Simulation summary

r2SCAN+U predicts that CuFeInO4 (copper iron indium oxide) [P2/m] has a volume of 11.7 Å³ per atom.

HSE gives CsMn4AsS3 [P42/m] a volume of 24.6 Å³ per atom.

HSE gives Ge2SiO6 [I-42d] an E (HSE06) of 55 GPa, a rigidity modulus of 23.4 GPa and a HSE06 bulk modulus of 29 GPa.

r²SCAN predicts that Sr2AgF7 (strontium silver fluoride) [C2/c] has a volume of 14.3 Å³ per atom.

r²SCAN gives MgZr3O4N2 [P1] a rigidity modulus of 82 GPa and a Young's modulus of elasticity of 213 GPa.

HSE predicts that Pb3Os2O8 (lead osmium oxide) [P2/m] has a maximum local magnetic moment of 1.26 Bohr magnetons and a saturation magnetisation μ_0M_s of 0.00 T.

r²SCAN gives the Sr-W compound SrW3 [Immm] (remark: the magnetic order is undecided) a magnetic moment per atom of 0.02 μB/atom.

r²SCAN gives Ti5Mn7N2 (titanium manganese nitride) [I-4m2] (remark: the magnetic order is undecided) a magnetic moment per atom of 0.00 μB/atom.

diffusion Monte Carlo on cohesion (with LDA's fixed nodes, against r2SCAN) predicts that Cs2C2 (cesium carbide) [P-62m] has a diffusion Monte Carlo correction to the cohesive energy of 0.06 eV per atom.

r2SCAN+rVV10 gives La5Sb4P [P-3m1] a volume of 33.3 Å³ per atom.

r2SCAN+rVV10 gives AgMgZnInTe4 [I-4] a bulk elastic modulus of 45 GPa.

r²SCAN predicts that In2O (indium oxide) [Cccm] has a ΔH_f of -0.96 eV per atom.